Compound; Space group; Functional; B0 [GPa]
MoN2Nb; P-3m1; PET-OMat-S (machine-learned potential); 320